With DFT-r2SCAN, we obtain for SnPtO4 (I41md) a mean nearest-neighbor separation of 2.009 Å, a lattice parameter a of 6.564 Å, a c-axis length of 6.400 Å and a mean bond length between the Sn site and its 6 nearest neighbours of 2.046 Å.
Calculations on tetragonal Ta$_{2}$SrSi$_{2}$C (P4/mmm, #123) (lattice parameters set to SrMo$_{2}$Si$_{2}$C values) with DFT-r2SCAN yield a mean nearest-neighbor separation of 2.299 Å and a mean bond length between the Ta site and its 2 nearest neighbours of 2.107 Å.
With DFT-r2SCAN, we obtain for tetragonal CaRbCsH$_{4}$ (I4mm, #107) (shear strain of +4.5% between the [100] and [001] directions) a mean nearest-neighbor separation of 2.506 Å, a shortest Cs–X distance (X in the first shell) of 3.039 Å and a largest Cs–ligand distance in the first coordination shell of 3.278 Å.
Calculations on double perovskite TaLa$_{2}$NaO$_{6}$ (-2.4% biaxial (010) strain at constant perpendicular cell length) with DFT-r2SCAN yield a mean nearest-neighbor separation of 2.078 Å, a shortest Na–X distance (X in the first shell) of 2.232 Å and a largest Na–ligand distance in the first coordination shell of 2.304 Å.
With DFT-r2SCAN, we obtain for monoclinic GaInSb$_{2}$ (P2/m, #10) (lattice parameters set to InAuSb$_{2}$ values) a mean nearest-neighbor separation of 2.891 Å and a mean bond length between the Ga site and its 6 nearest neighbours of 2.902 Å.
Calculations on orthorhombic Al$_{4}$CuPtY$_{2}$ (Amm2, #38) (lattice parameters set to Sc$_{2}$PtCuAl$_{4}$ values) with DFT-r2SCAN yield a mean nearest-neighbor separation of 2.563 Å and a mean bond length between the Y site and its 13 nearest neighbours of 3.039 Å.
Calculations on tetragonal Lu$_{3}$Ba (P4/mmm, #123) (lattice parameters set to BaLa$_{3}$ values) with DFT-r2SCAN yield a mean nearest-neighbor separation of 3.567 Å and a mean bond length between the Lu site and its 12 nearest neighbours of 3.804 Å.
With DFT-r2SCAN, we obtain for rhombohedral LiAg$_{4}$I$_{5}$ (R$\bar{3}$m, #166) (lattice parameters set to Na$_{4}$LiI$_{5}$ values) a mean nearest-neighbor separation of 3.183 Å and a mean bond length between the Ag site and its 6 nearest neighbours of 3.179 Å.